DFT results

RPBE//r²SCAN+rVV10 predicts that the reaction GeH2* → Ge* + H2(g) (elimination from an adsorbed fragment; the group's H leaves with one of its own H atoms) bridging neighbouring atoms of two dimers in one row (Si and Si) on (001)-(2×1) surface of Si, clean away from the reaction site (2.36 nm² surface cell) (remark: not checked against measurements; a state with two lone dangling bonds may have a lower, spin-polarized form) has an Ea of 1.64 eV and a reverse barrier height with respect to the products in their adsorbed state of 0.62 eV.
r²SCAN+rVV10 gives vacancy-compensated Gd-doped HfO2 (monoclinic, P21/c) with 6.25% Gd on cation sites and 1.56% vacancies on O sites (on a (001) polar-phase template at -2% epitaxial strain, in its own energetically favored orientation, one Hf30Gd2O63 quasirandom configuration) (remark: not checked against measurements) a shortest lattice parameter of the pseudocubic cell of 4.936 Å, an intermediate-length cell edge in the pseudocubic setting of 5.146 Å and a largest pseudocubic lattice parameter of 5.372 Å.
transition-state theory on rev-vdW-DF2//r²SCAN+rVV10 gives the reaction Cl* + B2H6 → H* + B2H5Cl on Si0.5Ge0.5(100)-(2×1), with one Cl on each dimer atom (1.22 nm² cell, gas at 10 Pa) (remark: this method missed its lab check on sticking probabilities; a lower path may exist; one random arrangement of the alloy) an Arrhenius activation energy of the reaction from the adsorbed state at 250 °C of 1.56 eV, a log10 of the rate constant from the adsorbed state in s⁻¹ at 250 °C of -4.0, a log10(k_rev/s⁻¹) at 250 °C of 1.2 and a log10 of the probability of reaction per gas-surface collision at 250 °C of -17.4.
RPBE//rev-vdW-DF2 predicts that the reaction Mo((CH3)3CN)2(N(CH3)2)2* → Mo((CH3)3CN)2(CH3NCH2)(N(CH3)2)* + H* on Si-terminated Mo3Si(110) has a saddle-point energy with respect to the gaseous reactant of 1.09 eV.
rev-vdW-DF2 gives the Al-terminated RuAl(100) surface with one Al atom at 5.8 Å depth replaced by Ru (remark: this method missed its lab check on pure metals; magnetic, but relaxed without spin) a Ru_Al defect formation energy with chemical potentials from solid Ru and solid Al of 2.28 eV.
r²SCAN+rVV10 gives an isolated Si adatom on the clean, Ti-terminated TiN(111) surface (remark: this method missed its lab check on barriers; the program warned about an electronic state; the slab's magnetism may be an artefact) an activation energy for adatom hopping along the easiest direction of 0.248 eV.
ωB97M-V//ωB97X-D3(BJ) gives the gas-phase dissociation CF3CH=CHF⁺ → CF3CHCH + F⁺ (parent molecule: (E)-1,3,3,3-tetrafluoropropene) (remark: not checked against measurements) a 0 K dissociation energy of 12.13 eV.
dielectric-dependent range-separated hybrid r²SCAN gives Te adatom on free-standing monolayer GaTe a most stable charge state for EF at midgap of 0.00 e, a stable charge state, max. of 1 e and a smallest stable q (signed) of -1 e.